First-principles data

Within SevenNet-l3i5 (machine-learned potential), MnFeCd in Pnma, no. 62 is found to have a formation energy per atom of 0.32 eV atom⁻¹. Zr3Co3Zn2Hg in Ama2 (Pm order with 67% unlike pairs) was studied in MACE-MPA-0 (machine-learned potential), where its formation energy per atom equals -0.25 eV atom⁻¹. Within r2SCAN meta-GGA, Rb2BaSiSe4 in I-42m is found to have a formation energy per atom of -1.33 eV atom⁻¹. Within PET-OMat-S (machine-learned potential), RhAgCu<sub>6</sub> in Pmm2, no. 25 is found to have a formation energy per atom of 0.07 eV atom⁻¹. Within HSE06 hybrid DFT, CuTa<sub>3</sub>Nb<sub>2</sub>Ru<sub>6</sub> in P4mm, no. 99 is found to have a formation energy per atom of -0.43 eV atom⁻¹. Mn<sub>7</sub>LiCu<sub>4</sub> in Pmm2, no. 25 was studied in r2SCAN meta-GGA (remark: doubtful: it includes the strain energy of another functional's geometry), where its formation energy per atom equals 0.36 eV atom⁻¹. Li<sub>2</sub>ZnSiTe<sub>4</sub> in I-4, no. 82 was studied in PET-OMat-S+D3(BJ) (machine-learned potential), where its formation energy per atom equals -0.50 eV atom⁻¹. Within LAK, BaAuGe<sub>3</sub> in I4mm, no. 107 (remark: doubtful: it includes the strain energy of another functional's geometry) is found to have a formation energy per atom of -0.34 eV atom⁻¹. Mo<sub>2</sub>RhPt in Cmmm, no. 65 was studied in RPA@r2SCAN, where its formation energy per atom equals -0.27 eV atom⁻¹. Within DFT (PBEsol), CdZn<sub>2</sub>SSe<sub>2</sub> in Imm2, no. 44 is found to have a formation energy per atom of -0.66 eV atom⁻¹. Within TM, W<sub>2</sub>TiMoSe<sub>8</sub> in Pmm2, no. 25 (remark: doubtful: it includes the strain energy of another functional's geometry) is found to have a formation energy per atom of -0.72 eV atom⁻¹. CuCd<sub>2</sub>Sn<sub>3</sub>O<sub>6</sub> in P4mm, no. 99 was studied in DFT-LDA (remark: doubtful: it includes the strain energy of another functional's geometry), where its formation energy per atom equals -0.98 eV atom⁻¹.